Calculations on monoclinic Cd$_3$In$_3$P$_3$SeS$_2$ in Cm with SG4 yield an enthalpy of formation of -0.34 eV/atom.
Calculations on tetragonal B$_3$As$_2$Sb in I$\bar{4}$m2 with rMS-RPBEl yield a volume per atom of 15.4 Å³/atom.
Calculations on orthorhombic Ti$_2$Cr in Cmcm ([010] axis strained uniaxially by -1.2%) with GGA-PBEsol (remark: without LO-TO splitting) yield a maximum zone-center phonon frequency (no LO-TO splitting) of 276 cm-1.
With EAM (force field), we obtain for tetragonal Co$_4$Ni$_5$ in I4/mmm a B$_0$ of 179 GPa.
Calculations on Cu2InO4 in I41/a with r²SCAN (remark: without LO-TO splitting) yield a maximum zone-center phonon frequency (no LO-TO splitting) of 659 cm-1.
Calculations on monoclinic Cs$_2$RbKF$_4$ in P2/m with HSE yield a calculated bandgap energy of 7.48 eV.
With mBEEF, we obtain for trigonal BaAu$_2$AgZn$_2$ in P$\bar{3}$m1 a density of electronic states g(E) within roughly 0.2 eV on either side of the Fermi level of 0.268 states/eV per atom.
Calculations on tetragonal NaAu$_2$Cl$_3$ in I4/mmm with HSEsol yield a calculated lowest direct bandgap of 3.205 eV.